| Crystal | Symmetry | Case | Theory | Remark | Result |
|---|---|---|---|---|---|
| trigonal Na2 P2 Th1 | #164 | - | SevenNet-0 (machine-learned potential) | without LO-TO splitting | highest zone-center phonon frequency 243 cm-1 |
| rhombohedral As3 Ge1 Te3 Y8 | #166 | neutral hydrogen interstitial, 30-site supercell, all Δμ = 0 relative to the elemental phases | r2SCAN meta-GGA | - | formation energy -0.59 eV |